Calculated properties

| Formula | System | Method | Remark | Result |
|---|---|---|---|---|
| single Ni-for-Si substitution 2.6 Å under the mixed Si–Ti termination of Ti5Si3(0001) | - | rev-vdW-DF2 | - | Δz of Ni from the topmost clean-surface atoms (positive outward) -2.57 Å; off-site displacement of Ni 0.10 Å; nearest-neighbor Ni–Ti distance 2.40 Å; nearest-neighbor Ni–Si distance 2.82 Å; Bader effective charge of Ni -1.43 e; max. host atom displacement 0.25 Å |
| Ni in place of one Ti atom 4.5 Å below the Si-terminated C49-TiSi2(021) surface | axes a < c < b, Ni relaxes off the site | rev-vdW-DF2 | the real surface would probably be partly covered by its own adatoms | Δz of Ni from the topmost clean-surface atoms (positive outward) -3.70 Å; off-site displacement of Ni 0.80 Å; nearest-neighbor Ni–Si distance 2.29 Å; Bader effective charge of Ni -0.49 e; max. host atom displacement 0.32 Å |
| single Ni-for-Ti substitution 5.1 Å under the mixed Si–Ti termination of TiSi(210) | axes labelled so that b < c < a | rev-vdW-DF2 | - | Δz of Ni from the topmost clean-surface atoms (positive outward) -5.13 Å; off-site displacement of Ni 0.03 Å; nearest-neighbor Ni–Si distance 2.46 Å; Bader effective charge of Ni -0.16 e; max. host atom displacement 0.12 Å |